Simulation summary

formula	symmetry	system	functional	remark	log10 of the vacancies per host atom needed to trap half of the C (100 °C)	log10 of the vacancies per host atom needed to trap half of the C (400 °C)	log10 of the vacancies per host atom needed to trap half of the C (800 °C)
Ni2Si (dinickel silicide)	Pnma, orthorhombic	V_Ni–C complex, the lowest of the inequivalent Ni sites	RPBE on rescaled r2SCAN geometries	not checked against measurements	-5.0	-3.2	-2.4